Simulation summary

Cs1 Lu1 O2 in #166 / PET-MAD-S 1.6 (machine-learned potential) / shear modulus (VRH average): 53.34 GPa / Young's modulus (Voigt–Reuss–Hill average): 132.4 GPa / c$_{11}$: 195.1 GPa / c$_{12}$: 52.55 GPa / c$_{13}$: 26.36 GPa / c$_{33}$: 170.3 GPa